Simulation summary

* I4/mmm Ba3In2O6(001) on P4mm BaTiO3(110): r2SCAN+rVV10 work of separation 0.745 J/m², shortest distance across 2.53 Å, interface dipole -0.976 eV
* Cr(110)–ζ-Fe2N-structured Mo2C(111) interface: r2SCAN+rVV10 work of separation 3.57 J/m², work of adhesion (at most twice the metal's surface energy) 3.57 J/m², contact angle 82.0 degrees, spacing 1.22 Å
* CuGaO2(01-12)/TiO2(100) (P4_2/mnm): r2SCAN+rVV10 work of separation 0.847 J/m², shortest distance across 1.91 Å, interface dipole -0.711 eV
* ZnGeN2(100)/CaMg2N2(0001): r2SCAN+rVV10 work of separation 1.74 J/m², shortest distance across 1.85 Å, interface dipole 2.07 eV
* Hf5Si3(10-11)/AgGaTe2(101): r2SCAN+rVV10 (remark: this method failed a lab check: work of separation) work of separation 1.98 J/m²
* CsBr(110)/hexagonal MoTe2(0001), coincidence cell 2: r2SCAN+rVV10 work of separation 0.265 J/m², shortest distance across 3.91 Å, interface dipole -0.402 eV
* Fddd TiSi2(010) on Pm-3m RuAl(110): r2SCAN+rVV10 work of separation 4.19 J/m², shortest distance across 2.26 Å, contact potential -0.264 eV
* MgMoO4(010)/Ge(111): r2SCAN+rVV10 work of separation 0.349 J/m², shortest distance across 2.00 Å, interface dipole -0.844 eV
* CaTiO3(010)/CaMnO3(010): r2SCAN+rVV10 work of separation 3.55 J/m², shortest distance across 1.88 Å, interface dipole -3.34 eV
* HfIr3(100)/CoSi(100): r2SCAN+rVV10 work of separation 4.68 J/m², shortest distance across 2.25 Å, contact potential 0.534 eV
* LiF(100)/Li2S(111): r2SCAN+rVV10 work of separation 0.354 J/m², shortest distance across 1.92 Å, interface dipole -0.482 eV
* YSe(100)/Cu2CdSnTe4(001): r2SCAN+rVV10 (remark: this method failed a lab check: work of separation) work of separation 1.08 J/m²
* Ni2B(110)/PbS(111): r2SCAN+rVV10 (remark: this method failed a lab check: work of separation) work of separation 2.01 J/m²
* Ca(001)–rock salt-structured ZrC(001) interface: r2SCAN+rVV10 work of separation 1.35 J/m², work of adhesion (at most twice the metal's surface energy) 1.10 J/m², contact angle 0 degrees, spacing 2.48 Å
* Im-3m Fe(110) on P63/mmc Tc(0001): r2SCAN+rVV10 work of separation 4.88 J/m², shortest distance across 2.43 Å, contact potential 0.362 eV
* Pmmn CuTe(001) on Fm-3m Au(100), fit 3: r2SCAN+rVV10 work of separation 0.831 J/m², shortest distance across 2.82 Å, contact potential -0.492 eV
* Pm-3m PdCu3(110) on I23 Bi12SiO20(110): r2SCAN+rVV10 (remark: this method failed a lab check: work of separation) work of separation 1.21 J/m²
* Ta2O5(100)/MgAl2O4(111): r2SCAN+rVV10 work of separation 2.11 J/m², shortest distance across 1.85 Å, interface dipole 2.40 eV
* Ag(110)/As2Se3(010), coincidence cell 2: r2SCAN+rVV10 (remark: this method failed a lab check: work of separation) work of separation 0.768 J/m²
* CaCrO4(100)/Sr3SiO5(101): r2SCAN+rVV10 work of separation 1.14 J/m², shortest distance across 2.17 Å, interface dipole 0.988 eV
* bilayer CdSeO3(H2O): r2SCAN+rVV10 work of separation 0.242 J/m², shear stiffness 19.7 GPa/nm, gap between the layers' outermost nuclei 2.29 Å
* AlInN2(010) [wurtzite (10-10)]/SrH2(001): r2SCAN+rVV10 work of separation 1.44 J/m², shortest distance across 1.84 Å, interface dipole 1.68 eV
* TiN(001)–ζ-Fe2N-structured V2C(111) interface: r2SCAN+rVV10 work of separation 2.93 J/m², work of adhesion (at most twice the metal's surface energy) 2.93 J/m², contact angle 50.1 degrees, spacing 1.65 Å
* Nb2B3(010)/IrO2(110): r2SCAN+rVV10 work of separation 4.95 J/m², shortest distance across 2.09 Å, contact potential -1.82 eV